Calculated properties

Within r2SCAN+rVV10, W(NtBu)2(NMe2)2 adsorbed on bare Ge(100), with buckled dimers (p(2×2)) (coverage 0.39 per nm², intact) is found to have a shortest N(adsorbate)-Ge(surface) bond length of 2.05 Å, a maximum change in W–N bond length upon adsorption of 0.165 Å and a maximum change in C–N bond length upon adsorption of 0.031 Å.